DFT (r2SCAN) predicts that intermetallic Ti₂PdPt (Cmmm, orthorhombic) has a Re(ε) at 633 nm of -5.4 and an ε2 at 633 nm of 19.